Calculations on an O atom (bonded to 2 In and 1 Zn; 2.73 Å from the defect) at an O vacancy holding one H (charge -1; as H on metal; the missing O was bonded to 2 In and 1 Ga; nearest metals Ga at 1.5 Å, In at 1.8 Å, In at 2.3 Å, Zn at 3.1 Å and Zn at 3.2 Å) in amorphous InGaZnO4 (cooled at 3 K/ps) with DFT-r2SCAN (remark: not checked against measurements; a learned potential made the glass; it may ionize in a larger cell; metals trap two of the electrons, and in HSE06 such forms are almost never as stable as charge +1; without the cell's charged background, about 0.2 eV higher per unit of positive charge; with the core hole its sign may differ) yield an O 1s binding energy shift without final-state effects, relative to the O average in the defect-free film of -0.68 eV and an O 1s binding energy shift without final-state effects, relative to the same atom in the absence of the defect of -0.27 eV.